DFT results

1. Fe₉Sn₇ (space group R3̄m): r2SCAN meta-GGA density 8.04 g/cc, ΔE vs. competing phases 74 meV/atom, cohesive energy 3.96 eV/atom, electronic DOS g(E_F) 0.48 per eV per atom
2. Fe₅Co₆Si (space group Immm): r2SCAN meta-GGA density 8.09 g/cc, ΔE vs. competing phases 13 meV/atom, cohesive energy 4.97 eV/atom, electronic DOS g(E_F) 0.29 per eV per atom
3. CrMn₅RhIr₅Pd (space group I4mm): r2SCAN meta-GGA density 13.89 g/cc, ΔE vs. competing phases 30 meV/atom, cohesive energy 5.38 eV/atom, electronic DOS g(E_F) 0.57 per eV per atom
4. tetragonal PbTiO₃: r2SCAN meta-GGA density 7.61 g/cc, ΔE vs. competing phases -29 meV/atom, cohesive energy 5.73 eV/atom; vs expt.: density = 7.94 g/cm³
5. V2Mo2O11 (space group P21/c): r2SCAN meta-GGA density 3.87 g/cc, cohesive energy 5.69 eV/atom
6. Sc₈C₄S₂IBr (space group Pmm2): r2SCAN meta-GGA density 4.22 g/cc, ΔE vs. competing phases 21 meV/atom, cohesive energy 5.75 eV/atom, electronic DOS g(E_F) 0.38 per eV per atom
7. SrTa₁₉Ru₁₀ (space group P4/mmm): r2SCAN meta-GGA density 14.85 g/cc, ΔE vs. competing phases 85 meV/atom, cohesive energy 7.46 eV/atom, electronic DOS g(E_F) 0.67 per eV per atom
8. TaW (space group Cmmm): r2SCAN+rVV10 density 18.20 g/cc, ΔE vs. competing phases 45 meV/atom, cohesive energy 8.43 eV/atom, electronic DOS g(E_F) 0.75 per eV per atom
9. ZnRe2N4 (space group Imm2): r2SCAN meta-GGA density 9.66 g/cc, ΔE vs. competing phases 105 meV/atom, cohesive energy 5.19 eV/atom
10. NaLiO (space group P4/nmm): r2SCAN meta-GGA density 2.57 g/cc, ΔE vs. competing phases 8 meV/atom, cohesive energy 3.49 eV/atom
11. Ti₃CdTlB₄ (space group P3m1): r2SCAN meta-GGA density 7.41 g/cc, cohesive energy 5.36 eV/atom, electronic DOS g(E_F) 0.502 per eV per atom
12. Sn₅O₈ (space group Pca2₁): r2SCAN+rVV10 density 6.67 g/cc, ΔE vs. competing phases 35 meV/atom, cohesive energy 4.85 eV/atom